Compound & System & Method & Remark & E$_{pot}$ − E$_{pot}$(slab at rest, projectile at ∞) [eV] \\
\hline
Si(100)-(2×1):F with one F per dimer Si atom & one impact of a neutral 15 eV Ar atom, incident along the normal, aimed at a point 0.1 Å from the highest Si atom, on a line that passes 0.59 Å from F 1.5 Å above the top and 0.10 Å from Si at the top, slab at 0 K, at the moment of the greatest force on the projectile & PBEsol on r2SCAN geometries & not checked against measurements; one trajectory, not a mean & 4.92 \\
bare (100) face of W & one impact of a neutral 15 eV He atom, incident along the normal, on a line that passes 1.18 Å from W at the top and 1.79 Å from W at the top, slab at 0 K, at the moment of the greatest force on the projectile & r2SCAN+rVV10 on r2SCAN geometries & not checked against measurements; one trajectory, not a mean & 6.33 \\
bare (111) face of Pt & one impact of a neutral 14.3 eV Xe atom, incident at 45° from the normal, on a line that passes 1.61 Å from Pt at the top and 0.84 Å from Pt at the top, slab at 0 K, at the moment of the greatest force on the projectile & RPBE on r2SCAN geometries & not checked against measurements; one trajectory, not a mean & 4.68 \\